Ru7Nb3O20 [P2/c] | r2SCAN meta-GGA (remark: the magnetic order is undecided) | site magnetic moment (max.): 0.71 μB | saturation magnetization: 0.07 T | abs((N_↑ − N_↓)/(N_↑ + N_↓)) at E_F: 6 %
MnGa2 [P-1], (110) surface | r2SCAN meta-GGA | electron work function: 4.44 eV
CdGeIn3N5(10-2) [P2_1] | r2SCAN meta-GGA | surface energy σ: 1.44 J m⁻²
Mn2O6Sn [P-31m] | r2SCAN+rVV10 | D_calc: 6.03 g cm⁻³ | signed distance to the hull of all other phases (positive above): 3 meV per atom | atomisation energy per atom: 5.09 eV/atom